BaHfBi₂O₈ in C2/m, No. 12 by PBEsol => orientationally averaged effective hole mass (harmonic average) 4.302 m₀
Ga4BP5 in R3m, at 6 GPa by RS-DDH => theoretical minimum direct band gap 1.418 eV